Calculated properties

## low-cristobalite SiO2(101) (single-silanol coverage: 4.9 nm⁻²), band of the Si-O stretch of OH bonded to Si (mixed with the bend of OH bonded to Si; motion of the slab's own bonds; the 2nd highest in wavenumber of 3 such; 3 modes per cell) at the reacting site after the step O-H* + SiPh(OMe)3 → O-SiPh(OMe)2* + MeOH, supercell cross-section 1.6 nm²
DFT-PBEsol results
remark: another conformer than in r2SCAN+rVV10; the product may have lower forms
mean length of the stretching bonds: 1.632 Å

## (0001)-oriented β-Si3N4 with 6.0 NH2 and 6.0 NH surface species per nm², band of the symmetric Si-N stretch of NH bonded to two Si (mixed with the skeletal bend at Si bonded to C, N and two O; antisymmetric Si-O stretch of O bonded to C and Si; the higher in wavenumber of 2 such; one mode per cell) at the reacting site after the step N-H* + Si(nPr)(OMe)3 → N-Si(nPr)(OMe)2* + MeOH, supercell cross-section 1.5 nm²
DFT-PBEsol results
remark: the product may have lower forms
mean length of the stretching bonds: 1.733 Å

## a-InGaZnO4 surface at a coverage of 6.9 OH/nm², band of the Ga-F stretch of F bonded to Ga and W (mixed with the Zn-O stretch of OH bonded to two Zn; one mode per cell) at the reacting site before the step O-H* + O-WF5* → (O)2WF4* + HF (earlier: WF6 binds at O-H and loses F as HF), supercell cross-section 1.2 nm²
DFT-PBEsol results
remark: one small patch, and a learned potential made the glass
mean length of the stretching bonds: 1.967 Å

## bare molybdenum (110) substrate, band of the antisymmetric C-H stretch of CH3 bonded to C (the 3rd highest in wavenumber of 3 such; one mode per cell) at the reacting site after the step ZnEt2 → ZnEt* + Et*, supercell cross-section 1.1 nm²
rev-vdW-DF2 results
remark: the product may have lower forms
mean length of the stretching bonds: 1.106 Å

## AlN(10-10), with one OH on each top Al and one H on each top N, band of the O-H stretch of weakly hydrogen-bonded OH bonded to Al (3 modes per cell) at the reacting site before the step O-H* + SiMe3(NMe2) → O-SiMe3* + HNMe2, 0.9 nm² cell
rev-vdW-DF2 results
mean length of the stretching bonds: 0.976 Å